Simulation summary

According to r2SCAN+rVV10, the band of the Si-O stretch of OH bonded to Si (mixed with the bend of OH bonded to Si; motion of the slab's own bonds; 5 modes per cell) at the reacting site before the step O-H* + SiH3(NiPr2) → O-SiH3* + HNiPr2 on hydroxylated α-cristobalite SiO2(101) (single silanols, 4.9 OH/nm²) (1.6 nm² cell) has a mean length of the stretching bonds of 1.630 Å, a Cartesian force constant between the bond's two atoms (along the bond) of 26.4 eV/Å² and a share of the named motion in the band of 51 %.